Computed values

GGA-PBEsol predicts that InGaAl2O6 (space group Pm) (2 + 2 superlattice) has a volume of 10.7 Å³ per atom.
GGA-PBE predicts that LaYH2O4 (space group Pm) (1 + 1 superlattice) (remark: doubtful: it includes the strain energy of another functional's geometry) has an energy of formation of -2.60 eV per atom.